First-principles data

[DFT-r2SCAN] Ca2Sn3O8 (R-3m): bulk modulus = 121 GPa
[DFT-r2SCAN] tetragonal Bi5La8Te (I-4): bulk modulus = 49 GPa
[DFT-r2SCAN] CuGePSe (R3m): bulk modulus = 78 GPa
[r2SCAN+rVV10] cubic Bi3Ga4As (P-43m): bulk modulus = 50 GPa
[r2SCAN+rVV10] tetragonal ordered InSb0.5P0.5 (I-42d): bulk modulus = 57 GPa
[DFT-r2SCAN] Ti6N5 (C2/m): bulk modulus = 247 GPa
[r2SCAN+rVV10] orthorhombic Bi2Ca (Cmcm): bulk modulus = 43 GPa
[DFT-r2SCAN] hexagonal AlNb3C2 (P6_3/mmc): bulk modulus = 213 GPa
[DFT-r2SCAN] orthorhombic In5Ag2Ba (Immm): bulk modulus = 50 GPa
[DFT-r2SCAN] orthorhombic Fe2RbTe3 (Cmcm): bulk modulus = 15 GPa
[DFT-r2SCAN] cubic MoSi (P2_13): bulk modulus = 224 GPa
[r2SCAN+D4] monoclinic AsSe2 (C2): bulk modulus = 17 GPa
[DFT-r2SCAN] hcp Y (P63/mmc): bulk modulus = 41 GPa [experiment: bulk modulus 41 GPa (hcp)]
[DFT-r2SCAN] kagome Fe3Sn2 (R-3m): bulk modulus = 81 GPa
[DFT-r2SCAN] FeB-type TiSi: bulk modulus = 155 GPa
[DFT-r2SCAN] tetragonal La4PS3 (I4/mmm): bulk modulus = 82 GPa
[DFT-r2SCAN] C49 HfSi2 (Cmcm): bulk modulus = 136 GPa
[DFT-PBEsol] Sc4Pb2O (I4/mmm): bulk modulus = 85 GPa
[DFT-r2SCAN] orthorhombic Rh3Si4 (Pnma): bulk modulus = 196 GPa
[DFT-r2SCAN] tetragonal CdRh2Si (P4/mmm): bulk modulus = 184 GPa
[DFT-r2SCAN] TaPd (P4/nmm): bulk modulus = 221 GPa
[DFT-r2SCAN] rhombohedral WLaN3 (R3c): bulk modulus = 182 GPa
[r2SCAN+rVV10] orthorhombic CdLaCsSe3 (Cmcm): bulk modulus = 24 GPa
[DFT-r2SCAN] tetragonal Ga6IrBa (P4/mmm): bulk modulus = 79 GPa